DFT results

With r2SCAN, we obtain for the Sc-Zr-Rh compound Sc₂ZrRh₃ (#123) a Sc–Rh nearest-neighbor distance of 2.79 Å and a Zr–Rh nearest-neighbor distance of 2.80 Å. Calculations on the In-Al-Sn compound InAlSn (#216) with r2SCAN yield an occupation n_5s per In atom of 1.3, a barycentre of the filled part of the In 5s band referenced to the Fermi energy of -4.87 eV, an occupation n_5p per In atom of 1.7, a barycentre of the filled part of the In 5p band referenced to the Fermi energy of -4.01 eV, an occupation n_3p per Al atom of 2.1 and a barycentre of the filled part of the Al 3p band referenced to the Fermi energy of -4.28 eV. Calculations on cesium gadolinium telluride (CsGdTe₄) (#125) with r2SCAN+rVV10 yield a largest on-site spin moment (sphere-integrated) of 7.07 μB. With r2SCAN, we obtain for the La-Pd-Zn compound La₆PdZn₅ (#65) a zz component of the Pd electric-field-gradient tensor in its principal axis system of -2.19 ×10²¹ V/m², a palladium electric field gradient (EFG) asymmetry parameter of 0.49, a magnitude of e²qQ/h at the Pd site of 34.9 MHz and a Pd NQR frequency ν_NQR (highest line) of 10.0 MHz. Calculations on RhPd2Cu (P4/mmm) with r2SCAN yield a L* value of 87, a CIELAB a* of 0.00, a CIELAB b* of 4 and a chroma in the CIE L*a*b* colour space of 4. Calculations on strontium iron tin oxide (Sr₂FeSnO₆) (#123) with r2SCAN+U yield a PDOS(E_F) of strontium 4d orbitals per eV per atom of Sr of 0.002, a PDOS(E_F) of iron 3d orbitals per eV per atom of Fe of 0.27, a PDOS(E_F) of tin 5s orbitals per eV per atom of Sn of 0.009, a PDOS(E_F) of tin 5p orbitals per eV per atom of Sn of 0.026 and a PDOS(E_F) of oxygen 2p orbitals per eV per atom of O of 0.17. With r2SCAN, we obtain for the Nb-Pd-Ag compound NbPd₆Ag₅ (#65) an electronic density of states at the Fermi level N(E_F) of 0.31 per eV per atom. Calculations on C₄H₅ON₂I (#2) with r2SCAN+rVV10 yield an energy separation between the two highest valence bands of 0.21 eV.